{"compound": "substitutional Ag on the Ir site at the Σ3 (111)[11̄0] symmetric tilt grain boundary of CsCl-type IrAl", "system": "one segregated atom for every 0.62 nm² of boundary", "method": "DFT-PBEsol", "remark": "not checked against measurements", "energy of the solute at its most stable segregation site minus that on a substitutional site in bulk IrAl [eV]": -0.87}